According to r2SCAN with spin–orbit coupling, Nb2Fe3Rh in #194 has an orbital moment per Nb atom (M ∥ c) of -0.012 μB and an orbital moment per Fe atom (M ∥ c) of 0.059 μB.
According to r²SCAN, LaAuSi2 in Cmcm has an Au-site V_zz of -10.1 ×10²¹ V/m² and an Au quadrupolar asymmetry parameter η_Q of 0.45.
According to r²SCAN, Zr2FeIn in #123 has a T_C of 516 K and a magnon bandwidth of 303 meV.
At the r²SCAN level, Yb3Ga5O12 garnet (at 300 K) shows a median MFP of heat-carrying phonons of 190 nm, a median phonon group velocity (heat-carrying modes) of 3.2 km s⁻¹ and a median lifetime of heat-carrying phonons of 37 ps.
According to HSE06 with spin–orbit coupling, 4H-germanium has an undoped a-axis Seebeck coefficient at 300 K of -564 uV/K, an undoped a-axis Seebeck coefficient at 600 K of -364 uV/K, an undoped a-axis Seebeck coefficient at 900 K of -284 uV/K, a Seebeck coefficient along c at zero doping and T = 600 K of 15 uV/K and a Seebeck coefficient along c at zero doping and T = 900 K of -136 uV/K.
At the r2SCAN+rVV10 shifted to the HSE06 gap level, ZrTeS2 in #11 shows a direct absorption coefficient at 589 nm of 36 per μm.
At the r2SCAN with spin–orbit coupling level, HfFe2Al5 in #139 shows a magnetic anisotropy energy density of -1.10 MJ/m³ and an E_MAE of -0.41 meV per magnetic atom.
At the r2SCAN+rVV10 and r2SCAN level, Cd4TeSe2S in I-42m shows a polaron effective mass m_p* (holes) of 0.64 m₀.
According to r2SCAN with spin–orbit coupling, CaFeAuP in #129 has a Fe orbital moment for magnetization along [1 −1 0] of 0.060 μB and an orbital moment per Fe atom (M ∥ c) of 0.049 μB.
At the r²SCAN level, Ba6RhPtAu2 in R3 shows a Pt-site V_zz of -1.02 ×10²¹ V/m² and a Pt quadrupolar asymmetry parameter η_Q of 0.00.
According to r²SCAN, Pd3PtBi2 in Immm has a Pt-site V_zz of -12.7 ×10²¹ V/m² and a Pt quadrupolar asymmetry parameter η_Q of 0.10.
According to r²SCAN, Sc2FeGa in #123 has a magnon bandwidth of 737 meV, a spin-wave velocity along the fastest direction of 41 km s⁻¹ and a lowest magnon velocity of 23 km s⁻¹.
According to r2SCAN with HSE06 band edges, interstitial P (P_i) in Na3As-type lithium phosphide (in the growth that favours it most) (remark: further charges may be stable) has a formation energy at the VBM for charge state +2 of 1.06 eV.
According to r2SCAN with spin–orbit coupling, RbK2PtO4 in #119 has an E_MAE of 19 meV per magnetic atom.
At the HSE06 level, a complex of a Hf substitutional on Al and a Hf substitutional on Al (Hf_Al–Hf_Al) in rhombohedral lanthanum aluminate in #167 (remark: the host may rearrange around Hf_Al–Hf_Al(0)) shows a binding energy (> 0 is attractive) for neutral pair from neutral constituents of 0.89 eV.
At the GW (G0W0 from r2SCAN) level, BaAg2S2 in P-3m1 shows a theoretical E_gap of 2.2 eV.